* the aqueous reaction HBr + Cd(OH)(SH)(H2O)2 → H2S + CdBr(OH)(H2O)2, undissociated molecules at 1 mol/L in pure water, no explicit solvent: DLPNO-CCSD(T)/CBS//B3LYP-D4 plus ωB97M-V/SMD solvation (remark: checked against only a few measurements) reaction free energy at 25 °C -65.5 kJ/mol
* slab of Si0.5Ge0.5(100)-(2×1) with one Cl at each end of every surface dimer, one impact of a neutral 25 eV Kr atom, θ = 0°, impact point 0.1 Å from the uppermost Si atom, impact parameter 0.64 Å to an Cl at +1.9 Å and 0.10 Å to an Si at 0 Å relative to the top, Ts = 0 K, depth positive below the highest host atom, negative above: r2SCAN molecular dynamics (remark: one trajectory, not a mean) net potential-energy increase ΔEp after 57.8 fs 3.53 eV, net potential-energy increase ΔEp after 76.2 fs 7.23 eV, net potential-energy increase ΔEp after 132.5 fs 17.79 eV, net potential-energy increase ΔEp after 216.5 fs 16.29 eV, net potential-energy increase ΔEp after 258.5 fs 15.00 eV, net potential-energy increase ΔEp after 336.5 fs 13.96 eV
* Ta2AlC [P63/mmc], Mo migration by the vacancy mechanism, on Al's site, paired with a vacancy of Al: RPBE on r2SCAN geometries (remark: not checked against measurements) solute–vacancy binding energy (positive = attractive) -0.05 eV
* ZnSe (F-43m) with Cl on 3.12% of the Se sites (6.9×10²⁰ cm⁻³), periodic array of neutral dopants, at the undoped r2SCAN lattice, no spin-orbit coupling: LAK on r2SCAN geometries (remark: not checked against measurements) EF relative to the CB edge (undoped host, rigid bands, equal number of added electrons) 1.073 eV, g(EF) of the undoped host in the rigid-band model at equal electron concentration 2.2e+21 per eV per cm³
* antiparallel bilayer of GaSe-type AlSe on SnS2 sliding from AbC AccA to AbC BaaB stacking, stacking sequence read from the bottom up, capital letters denote anions, lattice-matched by strain: rev-vdW-DF2 (remark: not checked against measurements) lattice constant 3.716 Å, change in the potential step ΔV = V(vacuum above) − V(vacuum below) -75.8 mV, switchable 2D polarisation (half the magnitude of the change in vertical dipole per unit area) 0.336 pC/m
* amorphous TeO2, reaction Te-O + H2O → Te-OH + H-O of one molecule with one Te-O bond, at one 2.11 Å bond picked for a low transition state, with the attacked Te bonded to 4 O, and the leaving O to 2 Te at an angle of 125° to the bond, with the molecule beside it, before it reacts: r2SCAN+rVV10 (remark: a learned potential made the glass) Bader charge on the attacked Te atom 2.36 e, leaving O Bader charge -1.20 e, AIM charge on the oxygen atom from the reactant molecule -1.31 e, QTAIM charge of the transferred H atom 0.67 e
* zinc-blende ZnS [#216], As(i), Δμi = 0 for all elements, relative to the elemental phases: HSE06 hybrid DFT (remark: a lower state may be missing; the guest may have taken a host atom's site; not checked against measurements) defect formation energy ΔHD,q (q = +3, EF = EV) 1.38 eV, defect formation energy ΔHD,q (q = +2, EF = EV) 2.03 eV
* tetragonal PbTiO3 [P4mm], interstitial Cl: r2SCAN meta-GGA (remark: the guest may have taken a host atom's site; this charge state isn't settled) closest chlorine–titanium distance, charge state +3 2.46 Å
* tetragonal (P42/nmc) ZrO2 with Ga on 6.25% of the cation sites and compensating vacancies on 1.56% of the O sites, clamped to the polar phase's (001) plane at -3% biaxial strain, in its own lowest orientation, one quasi-random Zr30Ga2O63 cell: DFT-LDA (remark: the same calculation in r2SCAN+rVV10 missed its lab check) energy difference from the polar Pca2_1 film, E − E_film(Pca2_1) -56.4 meV per formula unit
* amorphous In-Ga-Zn oxide (In:Ga:Zn = 10:1:1), O atom (bonded to 4 In; 3.59 Å from the defect) at interstitial H (charge +1; as a hydroxyl; nearest metals In at 2.5 Å, In at 2.6 Å, In at 2.6 Å, In at 2.7 Å and In at 3.2 Å): r2SCAN meta-GGA (remark: such values missed their lab check; a learned potential made the glass) ¹⁷O NMR quadrupolar coupling parameter C_Q 1.88 MHz, ηQ 0.56
* H-covered NbN(100) at a coverage of 5.2 H atoms/nm², starting from the clean surface, reaction H(g) → H(surface), periodic surface cell, 0.78 nm² in area: r2SCAN+rVV10 (remark: not checked against measurements; a rebuilt layer, which a real surface needn't reach) coverage-averaged reaction energy, 0 → this coverage -2.40 eV
* zinc-blende InP [F-43m], N on P's site next to a vacancy of P, charge +1, atom: P with 4 In at 2.54 to 2.60 Å, 4.1 Å from the defect: r2SCAN ΔSCF (remark: such values missed their lab check, which had only other elements; one k-point can split like atoms by about 0.3 eV) P 2p core-level shift relative to the perfect crystal 0.40 eV, initial-state component of the phosphorus 2p XPS chemical shift, referenced to the defect-free host 0.45 eV, final-state relaxation contribution to the P 2p BE shift from the perfect-lattice value -0.05 eV